Calculated properties

Formula & Space group & Case & expt. & Functional & Remark & Result \\
\hline
Pb3 Sn1 Te5 Zn1 & R3m & in the Pb$_{3}$CdSnTe$_{5}$ lattice & - & r²SCAN & - & lowest zone-center optical phonon frequency (negative if imaginary) -50.53 cm⁻¹ \\
C9 Si1 & R3m & - & - & r²SCAN & - & lowest zone-center optical phonon frequency (negative if imaginary) 239.2 cm⁻¹ \\
Hf1 Mo2 Pt2 Ti3 & I4mm & - & - & HSE & - & lowest zone-center optical phonon frequency (negative if imaginary) 65.83 cm⁻¹ \\
As1 Ba2 Li2 P1 & P$\bar{6}$m2 & - & - & GGA-PBEsol & - & lowest zone-center optical phonon frequency (negative if imaginary) 62.78 cm⁻¹ \\
1T-GeI$_{2}$ & - & +1.5% isotropic strain within the (0001) plane & - & rVV10 & - & lowest zone-center optical phonon frequency (negative if imaginary) 54.67 cm⁻¹ \\
Sn4Ge7Si & P3m1 & -3% biaxial strain in the (0001) plane & - & r²SCAN & - & lowest zone-center optical phonon frequency (negative if imaginary) 26.31 cm⁻¹ \\
Ag1 Ba1 In2 Zn1 & I4mm & in the BaMg$_{2}$AgZn lattice & - & GGA-PBEsol & - & lowest zone-center optical phonon frequency (negative if imaginary) 74.66 cm⁻¹ \\
C2 Hf4 Sb1 Te1 & P$\bar{6}$m2 & - & - & GGA-PBEsol & - & lowest zone-center optical phonon frequency (negative if imaginary) 64.54 cm⁻¹; basal-plane resistivity due to electron-phonon scattering at 300 K 21.38 μΩ·cm; phonon-limited resistivity along the c axis at 300 K 39.09 μΩ·cm; e-ph coupling constant 0.458; conduction-electron mean free path at 300 K 8.300 nm \\
Ge1 Li2 N2 & I4/mmm & - & - & LDA & - & lowest zone-center optical phonon frequency (negative if imaginary) 165.7 cm⁻¹ \\
Nb2 W1 Zn1 & P4/mmm & - & - & HSE & - & lowest zone-center optical phonon frequency (negative if imaginary) 145.3 cm⁻¹ \\
TaPtCu4 & F-43m & - & - & PET-OMat-S (machine-learned potential) & - & lowest zone-center optical phonon frequency (negative if imaginary) 88.14 cm⁻¹ \\
As1 In2 N1 & P4/mmm & - & - & GGA-PBEsol & - & lowest zone-center optical phonon frequency (negative if imaginary) -176.0 cm⁻¹ \\
Al1 P1 & P4$_{2}$/mnm & uniaxial [001] strain of -3% & unstrained Al1 P1 (F-43m): thermal conductivity = 0.9 W/(cm K) (300 K); unstrained Al1 P1 (cubic, F-43m): thermal conductivity = 92 W/(m K); unstrained Al1 P1 (zincblende, F-43m): thermal conductivity = 0.9 W/(cm K), or 90 W/(m K) & r²SCAN & - & lowest zone-center optical phonon frequency (negative if imaginary) 47.89 cm⁻¹; isotropic average of the lattice thermal conductivity tensor at 300 K 51.73 W m-1 K-1; phonon thermal conductivity κ$_{ph}$ in the plane normal to c at 300 K 45.06 W m-1 K-1; κ$_{L}$ along the c axis at 300 K 65.07 W m-1 K-1; orientation-averaged phonon thermal conductivity at 300 K for isotopically pure material 51.73 W m-1 K-1 \\
VMo3 & Fm-3m & - & - & PET-OMat-S (machine-learned potential) & - & lowest zone-center optical phonon frequency (negative if imaginary) 214.9 cm⁻¹ \\
F6 Ra1 Rb1 & Pm$\bar{3}$ & uniaxial [001] strain of +1% & - & PET-MAD-S 1.6 (machine-learned potential) & - & lowest zone-center optical phonon frequency (negative if imaginary) 96.23 cm⁻¹ \\
Li1 Na1 O4 Te1 & I$\bar{4}$ & uniaxial [110] strain of +0.8% & - & B3LYP & - & lowest zone-center optical phonon frequency (negative if imaginary) 143.7 cm⁻¹ \\
Cu1 Ge2 Mn1 Y1 & I$\bar{4}$m2 & - & - & HISS & - & lowest zone-center optical phonon frequency (negative if imaginary) 92.22 cm⁻¹ \\
CoNi5 & Cmmm & on the lattice of CoCu5 & - & EAM (force field) & - & lowest zone-center optical phonon frequency (negative if imaginary) 160.4 cm⁻¹ \\
Bi2 Rb1 S4 Tl1 & C2 & in the CsRbBi$_{2}$S$_{4}$ lattice & - & GGA-PBEsol & - & lowest zone-center optical phonon frequency (negative if imaginary) -42.64 cm⁻¹ \\
Hg1 Mg1 O4 Zn2 & P3m1 & - & - & r²SCAN & - & lowest zone-center optical phonon frequency (negative if imaginary) 19.05 cm⁻¹ \\
Ca1 F6 V1 Zn1 & P312 & biaxially strained by +3.6% in the (0001) plane, cell otherwise fixed & - & CAM-B3LYP & - & lowest zone-center optical phonon frequency (negative if imaginary) 130.3 cm⁻¹ \\
Mg1 Pb2 Se4 Zn1 & P$\bar{4}$2m & - & - & LDA & - & lowest zone-center optical phonon frequency (negative if imaginary) 25.00 cm⁻¹ \\
Be1 N4 Sn2 Zn1 & I$\bar{4}$ & - & - & GGA-PBEsol & - & lowest zone-center optical phonon frequency (negative if imaginary) 150.8 cm⁻¹ \\
delta′-NbN & P6$_{3}$/mmc & uniaxial [0001] strain of -0.8% & unstrained NbN (phase not stated): resistivity = 78 μΩ cm, resistivity = 60 μΩ cm (300 K, nitrided powder), electron–phonon coupling constant = 0.95 (femtosecond pump-probe reflectivity) & r²SCAN & - & lowest zone-center optical phonon frequency (negative if imaginary) 177.8 cm⁻¹; basal-plane resistivity due to electron-phonon scattering at 300 K 18.38 μΩ·cm; phonon-limited resistivity along the c axis at 300 K 14.48 μΩ·cm; e-ph coupling constant 0.187; conduction-electron mean free path at 300 K 15.59 nm \\
Cu1 Rh1 Sc1 Zr1 & F$\bar{4}$3m & - & - & PET-OMAD-S (machine-learned potential) & - & lowest zone-center optical phonon frequency (negative if imaginary) 74.89 cm⁻¹ \\
H2 Hf1 Se1 & Pmn2$_{1}$ & uniaxial [100] strain of +1% & - & r²SCAN & - & lowest zone-center optical phonon frequency (negative if imaginary) 70.29 cm⁻¹ \\
Hf6 Se3 Te1 & Amm2 & +0.5% isotropic strain within the (001) plane & - & rVV10 & - & lowest zone-center optical phonon frequency (negative if imaginary) 64.18 cm⁻¹ \\
MgLaPd2Al & I-4m2 & - & - & HSEsol & - & lowest zone-center optical phonon frequency (negative if imaginary) 86.76 cm⁻¹ \\
C4 Mo2 Si1 Zr1 & P3m1 & -1% isotropic strain within the (10$\bar{1}$0) plane & - & GGA-PBEsol & - & lowest zone-center optical phonon frequency (negative if imaginary) 84.08 cm⁻¹ \\
Mg2 O5 Te1 & Cmcm & - & - & GGA-PBEsol & doubtful: two programs disagree under PBEsol & lowest zone-center optical phonon frequency (negative if imaginary) 91.85 cm⁻¹ \\
Pd1 Te5 & P2/m & [100]–[010] shear strain: +5.4% & - & HSE & - & lowest zone-center optical phonon frequency (negative if imaginary) 41.33 cm⁻¹ \\
Ag1 Ga2 Li1 Se4 & I$\bar{4}$2m & - & - & PET-OMAD-S+D3(BJ) (machine-learned potential) & - & lowest zone-center optical phonon frequency (negative if imaginary) 45.22 cm⁻¹ \\